formula; system; functional; remark; EB(Ru 3d, with defect) − EB(Ru 3d, same atom without defect) [eV]; ΔEB^initial(Ru 3d) vs. the same atom without the defect [eV]; final-state term of ΔEB(Ru 3d) relative to the same atom in the defect-free model [eV]
metal-insulator-metal stack (amorphous SiO2, Ru(0001) electrodes, O excess of 1.1 atoms/nm²); "Ru atom (bonded to 11 Ru at 2.55 to 2.75 Å; 2.6 Å from the defect's centre; 2.1 Å into the electrode from the electrode's outer plane) at a Ru vacancy (4.2 Å into the electrode from the electrode's outer plane) in a stack"; PBEsol ΔSCF on r2SCAN geometries; "atoms' shifts narrowly missed their lab check; one small model of the interface"; -0.14; -0.12; -0.02